{"compound": "Mg2Ga4Sn", "space_group": "#139", "method": "r²SCAN", "total magnetic moment per atom [μB per atom]": 0.00}
{"compound": "LiGa2TaN4", "space_group": "#7", "method": "r²SCAN", "high-frequency relative permittivity": 5.41, "lowest optical phonon frequency ω_opt(Γ) [1/cm]": 108, "maximum zone-center phonon frequency with LO-TO splitting [1/cm]": 846, "mean wavenumber of the polar vibrational modes [1/cm]": 427}
{"compound": "Ta9IrSb2", "space_group": "#115", "method": "r2SCAN+rVV10", "total magnetic moment per atom [μB per atom]": 0.00}
{"compound": "Ni2PdSn4", "space_group": "#12", "system": "spin-orbit: if heavy", "method": "the Boltzmann equation for a metal (on r2SCAN's electron-phonon coupling, with PBEsol's spin-orbit correction)", "phonon-limited electrical resistivity at 300 K (r2SCAN, including any spin-orbit correction) [μΩ cm]": 15.12, "ρph(300 K) along the most conductive axis [μΩ cm]": 10.60, "electrical resistivity anisotropy ratio (max/min)": 2.50, "electron λ_mfp (300 K, r2SCAN, any SOC correction applied) [nm]": 11.1, "electron Drude lifetime τD at T = 300 K from r2SCAN, with spin–orbit correction if any [fs]": 15.1, "electrical resistivity of a square nanowire 8 nm wide at 300 K (r2SCAN, with any SOC correction) [μΩ cm]": 22.6}
{"compound": "Bi4Ni2O9", "space_group": "#14", "method": "r²SCAN", "largest atomic magnetic moment [μB]": 1.57, "μ_0M_s [T]": 0.00, "energy of the lowest non-ferromagnetic order relative to the ferromagnetic state [meV per magnetic atom]": -59}
{"compound": "Ni3GaTe2", "space_group": "#194", "method": "r2SCAN+rVV10", "total magnetic moment per atom [μB per atom]": 0.00}
{"compound": "Lu5AlTeO12", "space_group": "#5", "method": "HSE", "E_form [eV per atom]": -3.10}
{"compound": "ScHfOs2", "space_group": "Fm-3m", "method": "phonons alone in r2SCAN, at 300 K", "r2SCAN electron mean free path at 300 K [nm]": 20.3}
{"compound": "Rh2TeO6", "space_group": "#136", "method": "r²SCAN", "volumetric mass density [g cm⁻³]": 7.27, "energy relative to the most stable decomposition products [meV per atom]": 4, "E_coh [eV per atom]": 4.34}
{"compound": "CoAuO2", "space_group": "#166", "system": "temperature: 300", "method": "Boltzmann equation in r2SCAN+U", "mean phonon thermal conductivity κph at 300 K calculated using r2SCAN with a Hubbard U correction [W/(m·K)]": 72.8, "lowest directional κL at 300 K (r2SCAN+U, phonon BTE) [W/(m·K)]": 46.49, "lattice thermal conductivity anisotropy κ_max/κ_min at 300 K (r2SCAN+U, BTE)": 1.85, "mean relative phonon linewidth at 300 K (BTE, r2SCAN+U) [%]": 0.45, "coherence fraction κC/κL at 300 K (r2SCAN+U, BTE) [%]": 0.12}
{"compound": "HfNiGe", "space_group": "#216", "system": "(331) surface, no spin", "method": "r²SCAN", "remark": "may be polar", "surface energy [J/m2]": 2.41}
{"compound": "KGaSb4", "space_group": "#62", "method": "HSE", "E_form [eV per atom]": -0.30}
{"compound": "Lu3HfCu4Sn4", "space_group": "P-43m", "method": "r²SCAN", "electrical resistivity of a square nanowire 8 nm wide at 300 K (r2SCAN) [μΩ cm]": 40.9}
{"compound": "AlP", "space_group": "P42/mnm", "system": "(100) surface", "method": "r²SCAN", "surface energy [J/m2]": 0.71}
{"compound": "MgHfTiO5", "space_group": "#62", "system": "temperature: 300", "method": "Boltzmann equation in PET-MAD, on a structure that the potential relaxed and DFT didn't", "proportion of lattice thermal conductivity due to interband phonon tunnelling at 300 K (Boltzmann transport, machine-learned interatomic potential) [%]": 14.00, "τ_4ph⁻¹/τ_tot⁻¹ for heat-carrying phonons at T = 300 K (machine-learned potential, Boltzmann equation) [%]": 9.0, "κ-weighted median phonon MFP (MLIP, BTE, 300 K) [nm]": 27.4, "lattice thermal conductivity along the a axis at 300 K from the Boltzmann transport equation with a machine learning interatomic potential [W/(m·K)]": 2.92, "κL along b at 300 K (BTE, MLIP) [W/(m·K)]": 7.30, "MLIP-based BTE lattice thermal conductivity along c at 300 K [W/(m·K)]": 3.36}
{"compound": "InSiPS", "space_group": "#186", "method": "r2SCAN+rVV10", "modulus of rigidity (G) [GPa]": 22, "elastic modulus (E) [GPa]": 55}